{"compound": "BaMgSn", "space_group": "Pnma", "system": "at 300 K", "method": "r2SCAN meta-GGA", "third-order force as a percentage of the second-order force for classical thermal displacements": 19, "four-phonon scattering as a percentage of all scattering of heat-carrying phonons": 10, "off-diagonal contribution to lattice thermal conductivity in percent": 4}
{"compound": "MnGa4O8", "space_group": "C2/m", "system": "T/K = 600", "method": "r2SCAN+U", "third-order force as a percentage of the second-order force for classical thermal displacements": 20, "four-phonon scattering as a percentage of all scattering of heat-carrying phonons": 10, "off-diagonal contribution to lattice thermal conductivity in percent": 7}
{"compound": "clinopyroxene SrCoGe2O6", "system": "T/K = 300", "method": "r2SCAN+U", "third-order force as a percentage of the second-order force for classical thermal displacements": 16, "four-phonon scattering as a percentage of all scattering of heat-carrying phonons": 4, "off-diagonal contribution to lattice thermal conductivity in percent": 8}
{"compound": "SnGeO4", "space_group": "Cmmm", "system": "T/K = 300", "method": "r2SCAN meta-GGA", "third-order force as a percentage of the second-order force for classical thermal displacements": 12, "four-phonon scattering as a percentage of all scattering of heat-carrying phonons": 4, "off-diagonal contribution to lattice thermal conductivity in percent": 1}
{"compound": "Sn2Se3S", "space_group": "Pm", "system": "T/K = 300", "method": "r2SCAN+rVV10", "third-order force as a percentage of the second-order force for classical thermal displacements": 16, "four-phonon scattering as a percentage of all scattering of heat-carrying phonons": 4, "off-diagonal contribution to lattice thermal conductivity in percent": 2}
{"compound": "Y4C7", "space_group": "P21/c", "system": "T/K = 600", "method": "r2SCAN meta-GGA", "third-order force as a percentage of the second-order force for classical thermal displacements": 22, "four-phonon scattering as a percentage of all scattering of heat-carrying phonons": 12, "off-diagonal contribution to lattice thermal conductivity in percent": 18}
{"compound": "Rh2S3", "space_group": "R-3c", "system": "at 300 K", "method": "r2SCAN meta-GGA", "third-order force as a percentage of the second-order force for classical thermal displacements": 12, "four-phonon scattering as a percentage of all scattering of heat-carrying phonons": 2, "off-diagonal contribution to lattice thermal conductivity in percent": 1}
{"compound": "Zn2SnSiN4", "space_group": "Pmn21", "system": "T/K = 600", "method": "r2SCAN meta-GGA", "third-order force as a percentage of the second-order force for classical thermal displacements": 20, "four-phonon scattering as a percentage of all scattering of heat-carrying phonons": 9, "off-diagonal contribution to lattice thermal conductivity in percent": 2}
{"compound": "CrTiVSe4", "space_group": "Cm", "system": "T/K = 300", "method": "r2SCAN meta-GGA", "third-order force as a percentage of the second-order force for classical thermal displacements": 18, "four-phonon scattering as a percentage of all scattering of heat-carrying phonons": 4, "off-diagonal contribution to lattice thermal conductivity in percent": 2}
{"compound": "Ba3MgPtO6", "space_group": "R-3c", "system": "at 300 K", "method": "r2SCAN meta-GGA", "third-order force as a percentage of the second-order force for classical thermal displacements": 16, "four-phonon scattering as a percentage of all scattering of heat-carrying phonons": 5, "off-diagonal contribution to lattice thermal conductivity in percent": 7}
{"compound": "Li4P2S6", "space_group": "P-3m1", "system": "T/K = 300", "method": "r2SCAN meta-GGA", "third-order force as a percentage of the second-order force for classical thermal displacements": 18, "four-phonon scattering as a percentage of all scattering of heat-carrying phonons": 11, "off-diagonal contribution to lattice thermal conductivity in percent": 29}
{"compound": "CoGaTeO6", "space_group": "P42nm", "system": "T/K = 300", "method": "r2SCAN+U", "third-order force as a percentage of the second-order force for classical thermal displacements": 12, "four-phonon scattering as a percentage of all scattering of heat-carrying phonons": 3, "off-diagonal contribution to lattice thermal conductivity in percent": 1}
{"compound": "AlF3", "space_group": "P4/nmm", "system": "at 600 K", "method": "r2SCAN meta-GGA", "third-order force as a percentage of the second-order force for classical thermal displacements": 21, "four-phonon scattering as a percentage of all scattering of heat-carrying phonons": 16, "off-diagonal contribution to lattice thermal conductivity in percent": 53}
{"compound": "CuNiF6", "space_group": "R-3", "system": "T/K = 600", "method": "r2SCAN+U", "third-order force as a percentage of the second-order force for classical thermal displacements": 27, "four-phonon scattering as a percentage of all scattering of heat-carrying phonons": 13, "off-diagonal contribution to lattice thermal conductivity in percent": 11}
{"compound": "Sr3Y2UP6", "space_group": "C2/m", "system": "at 300 K", "method": "r2SCAN+rVV10", "third-order force as a percentage of the second-order force for classical thermal displacements": 16, "four-phonon scattering as a percentage of all scattering of heat-carrying phonons": 4, "off-diagonal contribution to lattice thermal conductivity in percent": 2}
{"compound": "laihunite (Fe3Si2O8)", "system": "T/K = 600", "method": "r2SCAN+U", "third-order force as a percentage of the second-order force for classical thermal displacements": 20, "four-phonon scattering as a percentage of all scattering of heat-carrying phonons": 8, "off-diagonal contribution to lattice thermal conductivity in percent": 20}